Calculated properties

With HSE06 ΔSCF on r2SCAN+rVV10 geometries, we obtain for an O atom (in C4H9O; bonded to C, and to Zr of the surface; accepting an H bond from O) of reacted tBuOH (split into C4H9O (on Zr) and H (on O)) on bare (1̄11) surface of monoclinic ZrO₂ (at a coverage of 0.75/nm²) (remark: not checked against measurements; other products may be lower) a core-level O 1s binding-energy shift (relative to O bonded to H and C in gaseous tBuOH) of -2.63 eV.
With PBEsol ΔSCF on r2SCAN geometries, we obtain for an O atom (bonded to 2 Hf at 2.06 to 2.11 Å and 1 Zr at 2.07 Å; 2.4 Å from the defect's centre; 3.6 Å into the orthorhombic Hf0.5Zr0.5O2 from the electrode's outer plane that the polarization points away from) at F on O's site (1.4 Å outside the electrode's outer plane that the polarization points away from) in a stack of orthorhombic-phase Hf₀.₅Zr₀.₅O₂ with TiN(111) top and bottom electrodes (remark: atoms' shifts narrowly missed their lab check; one small model of the interface; atoms move off their sites; the stack's own moments are left out) an O 1s core-level shift (CLS) referenced to the same atom in the defect-free cell of -0.10 eV, an O 1s chemical shift due to initial-state effects, relative to the same atom in the defect-free system of -0.20 eV and a core-hole screening contribution to the O 1s shift with respect to the same atom in the absence of the defect of 0.10 eV.
Calculations on the complex formed by Ga incorporated on the Hf sublattice and Sr incorporated on the Hf sublattice in ZrHfO₄ (No. 7) (polar orthorhombic phase, Hf and Zr in alternate (001) planes, charge -3, atom: O with 1 Ga at 1.89 Å, 1 Zr at 2.00 Å and 1 Sr at 2.35 Å, 1.9 Å from the defect) with PBEsol ΔSCF on r2SCAN geometries (remark: such values missed their lab check) yield an O 1s binding energy shift with respect to the corresponding site in the pristine bulk of -0.75 eV and an O 1s core-level binding energy shift relative to the average over O sites in the perfect crystal of -0.98 eV.
With PBEsol ΔSCF on HSE06 geometries, we obtain for an O atom (bonded to 2 Si at 1.62 to 1.65 Å with an angle of 150°; 3.2 Å from the defect's centre; 0.7 Å into the amorphous SiO2 from the interface) at a Si dangling bond (backed by three O) (charge 0; spin moment 1 μB; 3.2 Å into the amorphous SiO2 from the interface) in a stack of SiO2 on Si0.5Ge0.5(001) strained to Si (remark: atoms' shifts narrowly missed their lab check; one small model of the interface; the alloy is an ordered stand-in; the mean of any spin-split line) an O 1s core-level shift (CLS) referenced to the same atom in the defect-free cell of -0.02 eV.